{"compound": "ZrTiVN3", "space_group": "P3m1", "method": "DFT-r2SCAN", "density of states within about 0.2 eV of the Fermi level [states/eV per atom]": 0.493, "shear modulus (Hill average) [GPa]": 168.3, "Young's modulus (Hill average) [GPa]": 421.4, "elastic constant C11 [GPa]": 479.0, "elastic constant C12 [GPa]": 146.6, "elastic constant C13 [GPa]": 206.1}